{"formula": "one additional S atom incorporated in an amorphous WSi2 matrix", "case": "in one cell, at the highest saddle of the easiest endless path, with nearby atoms Si 2.17, W 2.36, W 2.37, Si 2.45, W 2.78 Å away", "xc": "DFT-r2SCAN", "remark": "a learned potential made the glass; no mode is imaginary here, as the unstable one also moves the host", "S vib. freq. (lowest of 3, fixed host) [cm^-1]": 148, "S vibrational frequency (host atoms fixed, middle of three modes) [cm^-1]": 355, "S vibrational frequency (frozen host, highest of three modes) [cm^-1]": 373}